Q: What does r²SCAN+DMFT at 600 K with a fixed double counting, paramagnetic, with an assumed rate for phonons give for TiTa$_4$Fe$_6$Sb$_5$ in R3m?
A: The dc resistivity ρ at T = 600 K (DMFT) is 2400 μΩ cm.